Task: estimate the HSEsol result for Ra2Sn (111) in Fm-3m (9.8 Å thick film) (remark: doubtful: it includes the strain energy of another functional's geometry).
Answer: surface energy 0.32 J/m2

Task: estimate the PET-MAD-S 1.6 (machine-learned potential) result for Ag2HgI4 (101) in I-42m (11.3 Å thick film).
Answer: surface energy 0.11 J/m2

Q: What does DFT-HSE06 give for TaFePt2 (100) in I4/mmm (3.8 Å thick film) (remark: doubtful: it includes the strain energy of another functional's geometry)?
A: The surface energy is 2.55 J/m2.

Q: What does MEAM (force field) give for Pt2Cu5 (001) in C2/c (13.6 Å thick film)?
A: The surface energy is 1.87 J/m2.

Task: estimate the r²SCAN+SOC result for Ca5Au4Ge (110) in P4/mmm (5.0 Å thick film) (remark: doubtful: it includes the strain energy of another functional's geometry).
Answer: surface energy 0.68 J/m2

Q: What does r²SCAN+D3(BJ)+SOC give for the (100) surface of Sc4Zr5 in I4/mmm (9.5 Å film) (remark: doubtful: it includes the strain energy of another functional's geometry)?
A: The surface energy is 1.87 J/m2.

Q: What does DFT-r2SCAN give for La2Pt6Zn (0001) in P-3m1 (6.1 Å thick film)?
A: The surface energy is 0.87 J/m2.

Task: estimate the BLYP result for RuNi2Cu (11-20) in R3m (7.7 Å thick film) (remark: doubtful: it includes the strain energy of another functional's geometry).
Answer: surface energy 1.74 J/m2

Task: estimate the DFT-HSE06 result for a (001)-oriented surface of lisiguangite (CuPtBiS3) (12.5 Å thick film).
Answer: surface energy 0.25 J/m2

Q: What does SevenNet-l3i5+D3(BJ) (machine-learned potential) give for MgCd2O3 (100) in Cmc21 (5.3 Å thick film)?
A: The surface energy is 1.06 J/m2.

Q: What does SevenNet-l3i5 (machine-learned potential) give for the (11-20) surface of SnGeSeTe in R3m (6.3 Å film)?
A: The surface energy is 0.33 J/m2.

Q: What does DFT-HSE06 give for TiPdSi (110) in Pnma (8.0 Å thick film) (remark: doubtful: it includes the strain energy of another functional's geometry)?
A: The surface energy is 2.26 J/m2.

Q: What does PET-OMat-S (machine-learned potential) give for Ga2PSb (010) in C2/m (7.3 Å thick film) (remark: doubtful)?
A: The surface energy is 0.43 J/m2.

Q: What does DFT-r2SCAN give for LaMn2GeSi (100) in I4mm (8.0 Å thick film) (remark: doubtful)?
A: The surface energy is 1.50 J/m2.

Q: What does DFT-r2SCAN give for CrPd3Au (001) in C2/c (9.0 Å thick film) (remark: not the ground state)?
A: The surface energy is 1.35 J/m2.

Task: estimate the TM result for ScAg2InO4 (10-10) in P-3m1 (11.2 Å thick film) (remark: doubtful: it includes the strain energy of another functional's geometry).
Answer: surface energy 0.92 J/m2